With AM05, we obtain for Ga2PN [Pmc21] a calculated energy band gap of 0.2 eV.